| Compound | Symmetry | System | Functional | Mean atomic volume [A^3/atom] |
|---|---|---|---|---|
| Zn$_{6}$B$_{2}$C$_{3}$O$_{3}$ | No. 25 | at 3 GPa | PET-OMat-S (machine-learned potential) | 11.5 |